{"compound": "P4/nmm WO3(001) on Fd-3m Gd2Ti2O7(100)", "method": "r2SCAN+rVV10", "work of interfacial separation [J m-2]": 0.935, "minimum atom–atom distance between film and substrate [Å]": 1.99, "interface dipole (ID) [eV]": 0.470}
{"compound": "P21/c As2Se3(010) on Imma Zn2SnO4(010) [spinel (110)]", "method": "r2SCAN+rVV10", "work of interfacial separation [J m-2]": 0.682, "minimum atom–atom distance between film and substrate [Å]": 1.83, "interface dipole (ID) [eV]": 0.214}
{"compound": "Cmcm Pd3S(001) grown on Pnma TiSi(001)", "method": "r2SCAN+rVV10", "work of interfacial separation [J m-2]": 3.52, "minimum atom–atom distance between film and substrate [Å]": 2.25, "contact potential difference V_CPD [eV]": 1.05}
{"compound": "Fm-3m NbC(100) grown on Fm-3m NaI(100)", "method": "r2SCAN+rVV10", "remark": "this method failed a lab check: work of separation", "work of interfacial separation [J m-2]": 0.400}